Calculated properties

crystal	symmetry	case	theory	result
AlB5N6	P-6m2	-	PBE+D3(BJ)	lattice constant a 2.644 Å; lattice parameter c 19.67 Å; ρ_calc 2.302 g/cm3; mean nearest-neighbor separation 1.527 Å
CdHgZn2Se4	P3m1	P3m1 order with 20% unlike pairs	PBEsol	lattice constant a 4.135 Å; lattice parameter c 13.73 Å; ρ_calc 6.202 g/cm3; mean nearest-neighbor separation 2.515 Å
ordered Zr₀.₅Ti₀.₅Si₀.₇₅Ge₀.₂₅	Pm	under biaxial strain of -1.2% in the (100) plane	PBE	lattice constant a 5.250 Å; lattice parameter b 3.664 Å; lattice parameter c 7.306 Å; ρ_calc 5.471 g/cm3; mean nearest-neighbor separation 2.547 Å; d_min(Si–first shell) 2.415 Å
W3VS7Se	P3m1	-1.2% biaxial strain in the (0001) plane	PBE+D3(BJ)	lattice constant a 3.129 Å; lattice parameter c 24.17 Å; ρ_calc 7.339 g/cm3; mean nearest-neighbor separation 2.394 Å; d_min(S–first shell) 2.336 Å; distance from sulfur to the furthest atom in its first coordination sphere 2.402 Å
CuPb4Se4S4	R3m	+2.4% biaxial strain in the (0001) plane	PBE	lattice constant a 8.210 Å; lattice parameter c 18.98 Å; ρ_calc 6.010 g/cm3; mean nearest-neighbor separation 2.603 Å; d_min(Se–first shell) 2.488 Å; distance from selenium to the furthest atom in its first coordination sphere 2.858 Å
ScGa₃O₆	Cm	-	r2SCAN	lattice constant a 11.17 Å; lattice parameter b 3.056 Å; lattice parameter c 6.478 Å; ρ_calc 5.464 g/cm3; mean nearest-neighbor separation 1.922 Å; angle between the a and c axes of the conventional cell 105.8 °
CoAuIn5Sn	P4mm	at 1.5 GPa	PBEsol	lattice constant a 3.123 Å; lattice parameter c 17.17 Å; ρ_calc 9.406 g/cm3; mean nearest-neighbor separation 2.900 Å; average of the 12 shortest interatomic distances from the Au site 3.019 Å
ordered In₀.₅Ga₀.₅TlSe₂	P2/m	under biaxial strain of +1.5% in the (001) plane	PBEsol	lattice constant a 6.915 Å; lattice parameter b 3.970 Å; lattice parameter c 7.403 Å; ρ_calc 7.428 g/cm3; mean nearest-neighbor separation 2.809 Å; d_min(In–first shell) 2.764 Å